Calculated properties

HfNiBi (P63mc) by DFT-r2SCAN => calculated band gap 0.00 eV
AgBiO2 (R-3m) by DD-r²SCANH with spin-orbit coupling => calculated band gap 1.80 eV
Tl2HgBr4 (Pbam) by r²SCAN+rVV10 => calculated band gap 2.07 eV
La7Ge2As5 (Cmmm) by r²SCAN+rVV10 => calculated band gap 0.00 eV